First-principles data

trigonal In4GaScN6 [P3, trigonal], using the In4GaAlN6 cell parameters / r2SCAN meta-GGA / electron effective mass m*: 0.19 m₀
tetragonal K2HgSiTe4 [I-42m, tetragonal], +1.5% [001] uniaxial strain, lateral dimensions fixed / mBJ / electron effective mass m*: 0.43 m₀
cubic K3WO4F [P-43m, cubic] / DFT (PBEsol) / electron effective mass m*: 0.62 m₀
Hf2FePtSb2 [I-42d], -1.2% biaxial strain in the (001) plane / r2SCAN meta-GGA (remark: doubtful) / electron effective mass m*: 1.90 m₀